{"formula": "Ga vacancy with added H near the interface of amorphous SiO2 on amorphous InGaZnO4 (model 2)", "case": "depth in a-InGaZnO4 = 2.4 Å, relative to interface 1", "xc": "DFT (r2SCAN)", "remark": "one site in one model; the defect moves or rebonds away from this site; includes a wider rearrangement of the stack; its depth differs with its charge; not checked against measurements", "energy gain on capture of a free H atom (positive if bound) without change of the charge state -1 [eV]": 4.06}
{"formula": "N2 adsorbate on Ir(211)", "xc": "rev-vdW-DF2", "remark": "this method missed its lab check", "adsorption energy (negative values indicate binding) [eV]": -0.99, "ΔEf [NH3(g)/H2(g) reference] [eV]": 0.70}
{"formula": "O_N–V_Al complex at the 180° domain wall parallel to (10-10) in wz-AlN", "case": "IDB* (zigzag) domain wall, total defect charge q = -2, defect at x, y, z = (0.333, 0.667, 0) and (0.333, 0.667, -0.5) in the non-polar parent phase cell, one per 93 Å² of wall area, no bowing or kinks during wall motion", "xc": "r²SCAN on r²SCAN+rVV10 geometries", "remark": "not checked against measurements; the defect partly reverses its neighbours; uncorrected for its images' field, which can attract the wall", "domain-wall step barrier through the defect, easier direction [eV]": 1.815, "Eb (wall step through the defect, harder direction) [eV]": 2.285, "overall barrier to wall passage through the defect, lower-barrier direction [eV]": 3.454, "overall migration barrier of the domain wall past the defect in the harder direction [eV]": 4.285}
{"formula": "clean TiN(100)", "case": "reaction MoCl5 → MoCl4* + Cl*, 1.16 nm² supercell", "xc": "r²SCAN+rVV10", "net Bader charge of the reacting Ti atom at the TS [e]": 1.79, "net Bader charge of the reacting Mo atom at the TS [e]": 1.38, "net Bader charge of the reacting Cl atom at the TS [e]": -0.67}
{"formula": "non-crystalline SiO2 with 4.1 surface OH groups per square nanometer", "case": "(cyclopentadienyl)tris(dimethylamido)hafnium adsorbed on a full inhibitor layer of methanesulfonic acid (bound by MeSO3H + OH* → CH3SO3* + H2O; 3.4 per nm²), 1.45 nm² supercell", "xc": "HSE06-D3(BJ)//r²SCAN+rVV10", "remark": "not checked against measurements; one patch of a glass that a learned potential made; the slab has a lower form", "adsorption energy for molecular (undissociated) adsorption, negative if favorable [eV]": -0.84}
{"formula": "the gas-phase dissociative electron attachment e⁻ + SnMe2(vinyl) → SnMe(vinyl)⁻ + CH3", "xc": "r²SCAN-D4//ωB97X-D3(BJ)", "remark": "not checked against measurements", "thermochemical threshold at 0 K [eV]": 0.48}
{"formula": "gas-phase abstraction Si(CH3)3(N(CH3)2) + H → Si(CH3)3(N(CH2)(CH3)) + H2", "xc": "PW6B95-D3(BJ)//ωB97X-D3(BJ)", "remark": "the same calculation in ωB97M-V missed its lab check on activation energies", "enthalpy of the doublet transition state relative to the separated reactants at 298 K [kJ/mol]": -1.2}
{"formula": "one F atom replacing one O atom in amorphous In-Zn oxide (In:Zn atomic ratio 1:2)", "case": "net charge +1, threefold-coordinated fluoride, F–Zn distance 2.11 Å, F–In distances 2.15 and 2.21 Å", "xc": "DFT (r2SCAN)", "remark": "a learned potential made the glass", "harmonic frequency of the defect's highest localized mode with the host clamped [cm-1]": 394, "net atomic charge of that F from Bader analysis [e]": -0.80}
{"formula": "a-Ga-Zn-O (cation ratio Ga:Zn = 5:1)", "case": "O atom (bonded to 3 Ga and 1 Zn; to 2 Ga and 2 Zn without the defect; 2.46 Å from the defect) at interstitial H (charge -1; as H on metal; nearest metals Ga at 1.6 Å, Ga at 2.4 Å, Ga at 2.9 Å, Ga at 3.0 Å and Zn at 3.1 Å)", "xc": "DFT (r2SCAN)", "remark": "not checked against measurements; a learned potential made the glass; usually not the lowest form at this charge; without the cell's charged background, about 0.2 eV higher per unit of positive charge; with the core hole its sign may differ", "initial-state oxygen 1s core-electron binding energy minus its mean value in the film without defects [eV]": -0.23, "O 1s binding energy shift without final-state effects, relative to the same atom in the absence of the defect [eV]": -0.53}
{"formula": "yttrium aluminum nitride YAl3N4", "sg": "Cm", "case": "point defect Mg(i), ordered alloy, under the most favorable growth conditions for the defect, Δμ_Mg = 0 eV relative to the elemental phase", "xc": "r²SCAN with HSE06 band edges", "remark": "a lower state may be missing; not checked against measurements", "formation energy in the +2 charge state with the Fermi level at the valence band maximum [eV]": -3.36, "formation energy in the 0 charge state with the Fermi level at the valence band maximum [eV]": 2.87, "energy of defect formation with the Fermi level at the gap centre [eV]": 0.35}
{"formula": "4H-silicon carbide", "case": "O(i)-F(C) associate, 4H polytype, charge 0, spin 1/2, on the quasi-cubic site of C, about Cs symmetry, nucleus: Si with 4 C at 1.87 to 1.90 Å, 3.06 Å from the atom with the most spin", "xc": "DD-PBE0 on HSE06 geometries", "remark": "probably depends on the cell's size", "local spin population from Voronoi analysis [electrons]": 0.026}
{"formula": "(010) 180° DW in polar Pca21-phase HfO2", "case": "with the tetragonal pattern reversed and the polar layers in register, which is locally Pbca", "xc": "RPA@r²SCAN on r²SCAN+rVV10 geometries", "remark": "not checked against measurements; in a short cell, with convergence untested", "domain wall formation energy per unit area [mJ/m²]": -41, "DW motion barrier for a uniform one-step displacement of the whole wall, O confined to its cation tetrahedron [mJ/m²]": 578.0}